Computed values

We ran ωB97X-D3(BJ) on the gas-phase addition MoOCl4 + H2 → MoH(OH)Cl4 and found that its product H-H distance (bond broken in the reaction) is 3.37 angstrom, its Mayer bond index of the former H–H bond in the product is 0.00, its Mo-H distance in the product (new bond) is 1.62 angstrom, its Mayer bond order of the new Mo-H bond in the product is 0.83, its H-O distance in the product (new bond) is 0.98 angstrom and its Mayer bond order of the new H-O bond in the product is 0.91.
When the gas-phase protonolysis TS for GeH4 + N2H4 → GeH3NHNH2 + H2 (via the spin-singlet route) is calculated with ωB97X-D3(BJ), the length of the forming H–H bond is 1.19 angstrom and the Mayer bond order of the forming H-H bond is 0.47.